First-principles data

HfHCpCl2 adsorbed on Hf/N-terminated HfN(100) was studied in rev-vdW-DF2, where its shortest Hf–N bond length between adsorbate and surface equals 2.24 angstrom, its minimum Hf-Hf bond length between adsorbate and surface equals 3.08 angstrom, its shortest Cl–Hf bond length between adsorbate and surface equals 2.56 angstrom, its shortest H–Hf bond length between adsorbate and surface equals 1.99 angstrom, its max. Hf-C bond length (adsorbate) equals 2.51 angstrom and its longest C–C bond in the adsorbed species equals 1.43 angstrom.